Calculated properties

| compound | system | theory | remark | As 3d binding energy shift relative to defect-free bulk in the initial-state approximation (single atom 1.2 Å from the defect centre) [eV] | initial-state As 3d core-level binding-energy shift relative to the perfect crystal, averaged over 2 atoms 3.0 Å from the defect center [eV] | initial-state As 3d core-level binding-energy shift relative to the perfect crystal, averaged over 2 atoms 3.1 Å from the defect center [eV] | As 3d binding energy shift relative to defect-free bulk in the initial-state approximation (single atom 4.0 Å from the defect centre) [eV] | As 3d binding energy shift relative to defect-free bulk in the initial-state approximation (single atom 4.2 Å from the defect centre) [eV] |
|---|---|---|---|---|---|---|---|---|
| zinc-blende AlAs | pair made of a missing aluminum atom and silicon incorporated on the aluminum sublattice (v_Al–Si_Al), charge -2 | r2SCAN | such values missed their lab check; one k-point can split like atoms by about 0.3 eV | -0.80 | -1.43 | -0.08 | -1.45 | 0.03 |